DFT results

| formula | case | theory | remark | result |
|---|---|---|---|---|
| a free-standing (-111) film of 6 cation layers cut from monoclinic (P21/c) ZrO2 | bare, doped with 2 In for Zr and 1 O vacancy per 44 Å² cell, dopants in the outermost cation layer | PBEsol on r²SCAN+rVV10 geometries | not checked against measurements | solution energy (taking up bixbyite In2O3 and giving off monoclinic ZrO2) 0.166 eV per In; change on doping in the vacuum-level step (face near the dopants minus far face) -0.44 eV |
| unsupported 6-cation-layer (100) slab cleaved from ferroelectric o-HfO2 (Pca21) | indium substituted for hafnium in the outermost cation layer, 2 In and 1 oxygen vacancy per 51 Å² (1×2) cell, bare surfaces, polar axis along c | one-shot HSE06 on r²SCAN+rVV10 orbitals and geometries | not checked against measurements; the doped film is only metastable | solution energy (taking up bixbyite In2O3 and giving off monoclinic HfO2) 0.165 eV per In |
| (0001) slab in vacuum with 7 cation layers cleaved from bulk wurtzite ZnO (space group P6_3mc) | 2×2 cell, with 2 × (OH⁻ added on the positive face and H⁺ added on the negative face), doped with 1 In for Zn and 1 N for O per 36 Å² cell, dopants in the middle layers | PBEsol on r²SCAN+rVV10 geometries | not checked against measurements | solution energy (taking up bixbyite In2O3 and NH3 and giving off wurtzite ZnO and H2O) 1.952 eV per In |